Calculated properties

We ran PBEsol on the ruthenium aluminum silicide Ru₃AlSi₂ [P-3m1] and found that its compression modulus is 263 GPa. When Ba₂SrZr₂Nb₂O₁₂ [R-3m] is calculated with SevenNet-l3i5 (machine-learned potential), the compression modulus is 161 GPa. When In₆As₅Sb [P3m1] is calculated with PET-OMat-S (machine-learned potential), the compression modulus is 45 GPa. We ran PET-MAD-S 1.6 (machine-learned potential) on Pb₂SSe [P3m1] and found that its compression modulus is 20 GPa. We ran PET-OMat-S (machine-learned potential) on Pt₂Ni₅ intermetallic [R-3m] and found that its compression modulus is 214 GPa. When the thallium lead tin telluride Tl₂PbSnTe₄ [C2/m] is calculated with PET-OMAD-S (machine-learned potential), the compression modulus is 37 GPa. We ran PET-OMAD-S+D3(BJ) (machine-learned potential) on W₂Mo₂Se₆TeS [P3m1] and found that its compression modulus is 74 GPa. When InGa3As2Sb2 [Fmm2] is calculated with r2SCAN, the compression modulus is 57 GPa. We ran PET-MAD-S 1.6 (machine-learned potential) on Cd₄Te₃Se [P-43m] and found that its compression modulus is 40 GPa. When Ti₂NF₂Br [Pmmm] is calculated with SevenNet-l3i5 (machine-learned potential), the compression modulus is 98 GPa. We ran PBEsol on the beryllium cadmium oxide BeCdO₂ [Pmn2₁] and found that its compression modulus is 144 GPa. We ran PET-OMat-S (machine-learned potential) on Pt6AgAu5 [I4mm] and found that its compression modulus is 169 GPa.